binary-encounter-Bethe (BEB) theory on Hartree-Fock orbitals with an ωB97M-V threshold run on gaseous BH3(py), name: trihydrido(pyridine)boron (remark: not checked against measurements) finished: total ionization cross section at an incident electron energy of 10 eV = 0.0495 Å², total ionization cross section at an incident electron energy of 12 eV = 0.703 Å², total ionization cross section at an incident electron energy of 15 eV = 2.26 Å², total ionization cross section at an incident electron energy of 20 eV = 5.17 Å², total ionization cross section at an incident electron energy of 30 eV = 9.81 Å², total ionization cross section at an incident electron energy of 50 eV = 13.8 Å²